Fe$_{8}$Ir in C2/m, no. 12; MACE-MPA-0 (machine-learned potential); volume: 12.3 Å³ per atom
Ba$_{6}$SnGeO$_{2}$ in Fm$\bar{3}$m, no. 225; MACE-MPA-0 (machine-learned potential); volume: 32.3 Å³ per atom
LaPtGe$_{2}$ in Cmcm, no. 63; DFT (r2SCAN); volume: 21.2 Å³ per atom
BaSrPbS$_{4}$ in P2$_{1}$/m, no. 11; PET-OMat-S (machine-learned potential); volume: 30.5 Å³ per atom
HfZrSi$_{2}$O$_{8}$ in I$\bar{4}$m2, no. 119; MACE-MPA-0+D3(BJ) (machine-learned potential); volume: 11.0 Å³ per atom
Ni$_{3}$SiGe$_{3}$ in Cm, no. 8; PET-OMat-S (machine-learned potential); volume: 14.3 Å³ per atom
Sn$_{3}$Sb$_{6}$Te$_{11}$Se in Cm, no. 8; rev-vdW-DF2; volume: 32.3 Å³ per atom
Ag$_{2}$Au$_{2}$Sn in Cm, no. 8; PET-OMat-S (machine-learned potential); volume: 19.1 Å³ per atom
Ti2VGe6 in C222; DFT (r2SCAN); volume: 15.3 Å³ per atom
AuAgCuIn$_{3}$ in C2/m, no. 12; DFT (PBEsol); volume: 19.4 Å³ per atom
Y$_{2}$CuO$_{4}$ in I4/mmm, no. 139; DFT (PBEsol); volume: 12.1 Å³ per atom
Sr$_{5}$AgO$_{6}$ in C2/m, no. 12; MACE-MPA-0 (machine-learned potential); volume: 16.9 Å³ per atom
CoAgAl$_{2}$ in I$\bar{4}$m2, no. 119; EAM (force field) (remark: doubtful: it relaxed to a cell whose proportions differ from the given one's by over 8%); volume: 15.4 Å³ per atom
HfZn$_{3}$Al$_{3}$ in R$\bar{3}$m, no. 166; r2SCAN+SOC; volume: 17.9 Å³ per atom
Cs$_{2}$TaBr$_{6}$ in Fm$\bar{3}$m, no. 225; MACE-MPA-0 (machine-learned potential); volume: 38.4 Å³ per atom
Lu$_{2}$S$_{2}$Te in Immm, no. 71; DFT (PBEsol); volume: 27.2 Å³ per atom